First-principles data

diamond-cubic Ge in Fd-3m, N on Ge's site next to N on Ge's site, at the measured lattice, charge 0, D3d symmetry, local vibrational mode: the 3rd highest of 3; r2SCAN (remark: the cell may be too small); KE(N)/KE(mode) for one of the defect's two N atoms 0.24; mode kinetic energy fraction on the second of the defect's two N atoms 0.23; fraction of the mode's kinetic energy on a Ge atom 1.95 Å from the defect's N atom (largest fraction among 6 such atoms) 0.06; squared amplitude of the normalized mass-weighted eigenvector on a Ge atom 1.95 Å from the defect N, 2nd largest of 6 such values 0.06; fraction of the mode's kinetic energy on a Ge atom 1.95 Å from the defect's N atom (3rd largest fraction among 6 such atoms) 0.06; mode KE fraction on one Ge at 1.95 Å from defect N (4th highest of 6 values) 0.06
monoclinic ZrO2, complex formed by a calcium-on-zirconium substitution and a nitrogen-on-oxygen substitution, charge +3, at a 3-fold site of O, C1 symmetry, local vibrational mode: the highest of 3, mainly a stretch of O-N; r2SCAN (remark: the structure may be metastable in r2SCAN); proportion of the vibrational mode's kinetic energy localised on the nitrogen of the defect 0.56; normalized kinetic energy distribution (KED) weight in the mode for a neighboring O atom 1.24 Å away from the defect's N 0.42
4H-SiC in P63mc, P on Si's site next to interstitial O, 4H polytype, charge -1, Cs symmetry, local vibrational mode: the 2nd highest of 5, mostly of atoms other than the defect's O and P, in a phonon gap; r2SCAN; fraction of the mode's kinetic energy on a nearby C atom (largest contribution among 3 such atoms) 0.26; fraction of the mode's kinetic energy on a nearby C atom (2nd largest contribution among 3 such atoms) 0.12; squared amplitude of the normalized mass-weighted eigenvector on a Si atom 1.78 Å from the defect O 0.09; proportion of the vibrational mode's kinetic energy localised on the oxygen of the defect 0.06; greater of the fractional contributions to the mode kinetic energy from the 2 Si neighbours 1.80 Å away from the O of the defect 0.05; squared amplitude of the normalized mass-weighted eigenvector on a C atom 1.88 Å from the defect P 0.05
alpha-Al2O3 in R-3c, complex formed by a carbon-on-aluminum substitution and a chlorine-on-oxygen substitution, charge +1, C1 symmetry, local vibrational mode: the highest of 3, mainly a stretch of O-C; r2SCAN; proportion of the vibrational mode's kinetic energy localised on the carbon of the defect 0.68; normalized kinetic energy distribution (KED) weight in the mode for a neighboring O atom 1.36 Å away from the defect's C 0.25; angle between the c axis and the displacement of the defect C atom 61 °
GaN, complex formed by an arsenic-on-nitrogen substitution and a boron-on-gallium substitution, charge +4, C1 symmetry, local vibrational mode: the 4th highest of 5 found about its light atoms, in a phonon gap; r2SCAN (remark: further local modes may be missing); normalized kinetic energy distribution (KED) weight in the mode for a neighboring N atom 1.47 Å away from the defect's B 0.47; proportion of the vibrational mode's kinetic energy localised on the boron of the defect 0.30; normalized kinetic energy distribution (KED) weight in the mode for a neighboring N atom 1.44 Å away from the defect's B 0.04; angle between the c axis and the displacement of the defect B atom 78 °
GaP, complex formed by a vacancy on the phosphorus sublattice and a hydrogen interstitial defect, charge 0, C2v symmetry, local vibrational mode: the 2nd highest of 3, a bend or wag of H across its bonds to Ga and Ga; r2SCAN (remark: the cell may be too small; may depend on the cell's size and k-points); proportion of the vibrational mode's kinetic energy localised on the hydrogen of the defect 0.99; angular deviation from ⟨100⟩ of the motion of the hydrogen atom in the defect 1 °
MgO, complex formed by a nitrogen-on-oxygen substitution and a sodium-on-magnesium substitution, charge +4, Cs symmetry, local vibrational mode: the 2nd highest of 3; r2SCAN; proportion of the vibrational mode's kinetic energy localised on the nitrogen of the defect 0.57; fractional contribution to the mode's kinetic energy from the larger contributor of 2 oxygen atoms 1.43 Å from the defect's nitrogen 0.10; kinetic energy distribution (KED) fraction for the more weakly contributing of 2 O atoms located 1.43 Å from the defect N 0.10; normalized kinetic energy distribution (KED) weight in the mode for a neighboring O atom 1.47 Å away from the defect's N 0.04; greater of the fractional contributions to the mode kinetic energy from the 2 Mg neighbours 2.16 Å away from the N of the defect 0.03; squared amplitude of the normalised mass-weighted eigenvector on a Mg atom 2.16 Å from the defect N, smaller of 2 such values 0.03
bixbyite In2O3 in Ia-3, Mo on In's site next to interstitial O, charge +1, C1 symmetry, local vibrational mode: the 6th highest of 6, mostly of atoms other than the defect's O, in a phonon gap; r2SCAN; normalized kinetic energy distribution (KED) weight in the mode for a neighboring In atom 2.21 Å away from the defect's O 0.04; fraction of the mode's kinetic energy on one O atom 2.40 Å from the defect O atom 0.02
zinc-blende GaAs in F-43m, Ga on As's site next to interstitial H, charge -1, Cs symmetry, local vibrational mode: the 3rd highest of 3, a bend or wag of H across its bonds to Ga and Ga; r2SCAN (remark: the cell may be too small; less sure, as it changed much with one k-point); proportion of the vibrational mode's kinetic energy localised on the hydrogen of the defect 0.91; angular deviation from ⟨110⟩ of the motion of the hydrogen atom in the defect 0 °
hexagonal La2O3, complex formed by a silicon-on-lanthanum substitution and a vacancy on the oxygen sublattice, charge +2, at a 6-fold site of O, C1 but nearly Cs symmetry, local vibrational mode: the 3rd highest of 4, mostly of atoms other than the defect's Si; r2SCAN; normalized kinetic energy distribution (KED) weight in the mode for a neighboring O atom 1.68 Å away from the defect's Si 0.52; fractional contribution to the mode's kinetic energy from the larger contributor of 2 oxygen atoms 1.65 Å from the defect's silicon 0.14; normalized kinetic energy distribution (KED) weight in the mode for a neighboring O atom 1.66 Å away from the defect's Si 0.13; kinetic energy distribution (KED) fraction for the more weakly contributing of 2 O atoms located 1.65 Å from the defect Si 0.13; proportion of the vibrational mode's kinetic energy localised on the silicon of the defect 0.08